{"compound": "Na2SrCoO4(100) surface", "space_group": "I-4", "system": "11.4 Å thick", "method": "HISS", "EA [eV]": 4.0}
{"compound": "PbN2S2", "space_group": "P2_12_12_1", "system": "neutral vacancy on the Pb sublattice (V_Pb), calculated in a cell of 40 atoms", "method": "hybrid DFT (HSE06)", "calculated largest gap near EF [eV]": 1.320, "calculated gap between the highest occupied and lowest unoccupied levels [eV]": 0.383}
{"compound": "Ba7Sb4O(010) surface", "space_group": "C2/m", "system": "8.5 Å thick", "method": "DFT (r2SCAN)", "EA [eV]": 2.2}
{"compound": "TiMnPtAl(110) surface", "space_group": "F-43m", "system": "6.3 Å thick", "method": "DFT (LDA)", "remark": "doubtful", "magnetic moment per atom [μB/atom]": 0.6}
{"compound": "Ti4Ag3", "space_group": "I4/mmm", "method": "BEEF-vdW", "density of states N(E) averaged over approximately EF ± 0.2 eV [states/eV per atom]": 0.673}
{"compound": "CdSnBi2", "space_group": "I-42d", "method": "DFT (r2SCAN)", "density of states N(E) averaged over approximately EF ± 0.4 eV [states/eV per atom]": 0.116}
{"compound": "L12 Ni3Sn", "space_group": "Pm-3m", "system": "neutral Sn-on-Ni antisite defect (Sn_Ni), calculated in a cell of 32 atoms", "method": "DFT (PBEsol)", "density of states N(E) averaged over approximately EF ± 0.4 eV [states/eV per atom]": 0.550}
{"compound": "MgAlGaO4", "space_group": "Imma", "method": "DFT (LDA)", "remark": "doubtful: it includes the strain energy of another functional's geometry", "enthalpy of mixing ΔH_mix from the Fd-3m end members MgAl2O4 and MgGa2O4 [meV/atom]": 7.305}